Calculated properties

| Compound | Space group | Method | Result |
|---|---|---|---|
| Tm$_2$SiO$_5$ | P2$_1$/c | r²SCAN | E$_f$ -3.7 eV atom⁻¹ |
| Ti$_2$MoS$_4$ | C2/m | r²SCAN | mean Bader basin volume V$_{Bader}$ of Ti 9.5 Å3; mean Bader basin volume V$_{Bader}$ of Mo 13.8 Å3; mean Bader basin volume V$_{Bader}$ of S 21.8 Å3 |